crystal & space group & system & method & net magnetization [Bohr magnetons per atom] & experimental value \\
\hline
La$_{2}$MnAlO$_{6}$ (lanthanum manganese aluminum oxide) & P4/mmm, #123 & at 8 GPa & PBEsol & 0.3 & - \\
Ruddlesden–Popper F$_{4}$K$_{2}$Ni & - & +1.5% shear strain between [100] and [001] & mBJ & 0.0 & - \\
YV$_{3}$O$_{6}$ (yttrium vanadium oxide) & R3, #146 & - & RPBE & 0.6 & - \\
CoCu intermetallic & R$\bar{3}$m, #166 & -1.5% uniaxial strain along [11-20] & PBE & 0.8 & - \\
VNbN$_{2}$ (vanadium niobium nitride) & P4/mmm, #123 & - & PBE & 0.3 & - \\
Cr2NiB2 & Cmcm & - & PBE & 0.0 & - \\
ZrNbFe$_{4}$ intermetallic & F$\bar{4}$3m, #216 & - & PBEsol & 0.9 & - \\
L12 MnNi$_{3}$ & - & - & AM05 & 1.1 & saturation moment per atom = 1.02 μB (Cu3Au type (L1_2)) \\